Simulation summary

Within r2SCAN on HSE06 geometries, the Se–vacancy pair (Se_Si–Vac_Si) in c-elemental silicon (charge -1, spin 1/2, about Cs symmetry, nucleus: Si with 4 Si at 2.36 Å, 4.08 Å from the atom with the most spin, mean of 2 alike) (remark: sensitive to the k-mesh; the isotropic part lacks core polarization) is found to have a ²⁹Si isotropic hyperfine coupling constant of -18.5 MHz and a silicon-29 dipolar hyperfine coupling constant (A∥ − A_iso)/2 of -2.11 MHz.
A N–N defect pair (N_C–N_i) in 4H-carborundum (4H polytype, charge +1, spin 1/2, on the quasi-cubic site of C, about Cs symmetry, nucleus: Si with 2 N at 1.67 to 1.85 Å and 2 C at 1.86 Å, 2.45 Å from the atom with the most spin) was studied in r2SCAN on HSE06 geometries (remark: the isotropic part lacks core polarization), where its ²⁹Si isotropic hyperfine coupling constant equals -106 MHz and its silicon-29 dipolar hyperfine coupling constant (A∥ − A_iso)/2 equals -3.57 MHz.
Interstitial N in alpha-quartz SiO2 [P3221] (charge 0, spin 1/2, about C1 symmetry, nucleus: Si with 4 O at 1.61 Å, 3.73 Å from the atom with the most spin) was studied in HSE06 hybrid DFT (remark: the isotropic part lacks core polarization), where its ²⁹Si isotropic hyperfine coupling constant equals -0.99 MHz and its silicon-29 dipolar hyperfine coupling constant (A∥ − A_iso)/2 equals -0.27 MHz.
Within DD-PBE0 on HSE06 geometries, a Pt-for-Si substitution in beta-trisilicon tetranitride [P63/m] (charge -3, spin 1/2, about C1 symmetry, nucleus: Si with 4 N at 1.66 to 1.77 Å, 3.26 Å from the atom with the most spin) (remark: the isotropic part lacks core polarization) is found to have a ²⁹Si isotropic hyperfine coupling constant of 6.57 MHz and a silicon-29 dipolar hyperfine coupling constant (A∥ − A_iso)/2 of -1.47 MHz.